[r2SCAN] AlFe2Ge (space group Fm-3m), neutral Fe-site vacancy (V_Fe), Fe-rich: defect formation enthalpy ΔHf = -0.17 eV
[r2SCAN+rVV10] Pb9O4Br10 (100) (space group P4/n), terminated by Br over Br and Pb, from the bulk band edges: E_vac − E_VBM = 6.35 eV
[r2SCAN] Rh8Ca3B6 (space group Fmmm), Al in dilute solid solution (remark: it replaces B): dissolution energy at saturation = 1.09 eV, volume change = 9.7 Å³ per solute atom
[HSE06] CaF2 (space group Fm-3m), Ga migration by the interstitial mechanism, fluorite-type, charge +3 (remark: r2SCAN's barrier changed by -0.60 eV from the smaller supercell to the larger, so it may not be converged in the cell's size): barrier to long-range migration in three dimensions = 1.59 eV
[r2SCAN] Sr3Cu3(PO4)4 (space group C2/c), (10-1) surface, ending in SrO over O, P, O, O, Cu, O, PO, O, O, SrCu, O, O, PO, O, Cu, O, O, P, O, SrO, SrO, O, P, O, O, Cu, O and O: magnetization integrated within the sphere around each topmost Cu atom = 0.69 μB
[HSE06] zinc-blende cadmium telluride, Te-site vacancy adjacent to Te-site Cl (V_Te–Cl_Te) (remark: the host may rearrange around Cl_Te–v_Te(-1)): complex binding energy (positive = bound) for Cl_Te⁺¹ + V_Te⁰ + 2 e⁻ → (Cl_Te–V_Te)⁻¹ = 0.50 eV
[r2SCAN with HSE06 band edges] alpha-alumina, Al-site Ru (Ru_Al) (remark: further charges may be stable): charge-state transition level (-1/-3) referenced to the VBM = 8.07 eV, charge-state transition level (-1/-3) under the CBM = 0.02 eV
[r2SCAN with HSE06 band edges] ReNa3Rb2O6 (space group C2/m), Rb-site Ba (Ba_Rb), growth conditions most conducive to defect formation (remark: further charges may be stable): energy of defect formation with the Fermi level at the gap centre = -0.71 eV
[RPA+ on r2SCAN's orbitals] zinc-blende gallium arsenide, interstitial Ge diffusion, q = +2: E_mig for diffusion in three dimensions = 1.34 eV
[CCSD(T) embedded in RPA+] wurtzite beryllium oxide, neutral O-site vacancy (V_O), q = 0 (remark: this method missed its lab check): formation energy with the chemical potential set to half the energy of a free O2 molecule = 8.15 eV
[HSE06] RuSi4P4 (space group P1), P-site vacancy (V_P), Wyckoff site 1a, x = 0.16, y = 0.02, z = 0.32 (remark: further charges may be stable): charge-state transition level (+1/0) referenced to the VBM = 1.03 eV, charge-state transition level (+1/0) under the CBM = 1.21 eV, charge-state transition level (0/-1) referenced to the VBM = 1.18 eV, charge-state transition level (0/-1) under the CBM = 1.06 eV, charge-state transition level (-1/-3) referenced to the VBM = 1.78 eV, charge-state transition level (-1/-3) under the CBM = 0.46 eV
[r2SCAN] Cu3SiO4 (111) (space group I-42m), terminated by O over 2 Cu, 2 O, CuSi and O: WF = 5.18 eV
[r2SCAN+U] V4MgO10 (01-1) (space group P-1), terminated by O (out of VO) over V (out of VO) and O, from the bulk band edges: electron affinity = 6.18 eV
[r2SCAN] L12 InAg3, neutral In-site vacancy (V_In), In-rich: E_f (unrelaxed) = 0.94 eV, change in net magnetic moment = 0.0 μB
[DD-RSH-CAM] α-cuprous aluminum tetrachloride, Al-site Mg (Mg_Al) (remark: further charges may be stable): charge-state transition level (+1/0) referenced to the VBM = 2.65 eV, charge-state transition level (+1/0) under the CBM = 4.72 eV, charge-state transition level (0/-1) referenced to the VBM = 3.67 eV, charge-state transition level (0/-1) under the CBM = 3.71 eV
[HSE06] SnPF7 (space group P1), F-site Cl (Cl_F), Wyckoff site 1a, x = 0.54, y = 0.92, z = 0.87: charge-state transition level (+2/0) referenced to the VBM = 1.42 eV, charge-state transition level (+2/0) under the CBM = 4.82 eV